## Si dangling bond (backed by two C and one N) with an added F near the nitrided SiO2/4H-SiC(11-20) interface, 0.7 Å deep in the 4H-SiC, measured from interface 1
HSE results
remark: one site in one model; the site was built around H, so may be tight; a lower structure may be missing; not checked against measurements
F trapping energy relative to the F interstitial 6.8 Å into 4H-SiC (positive = bound), E_F = E_V of 4H-SiC: 5.30 eV
ΔE_b (positive if bound) with respect to F_i 6.8 Å deep in the 4H-SiC, E_F at midgap(4H-SiC): 7.03 eV
E_bind(F) w.r.t. F_i 6.8 Å into 4H-SiC, positive if bound, E_F at CBM(4H-SiC): 5.09 eV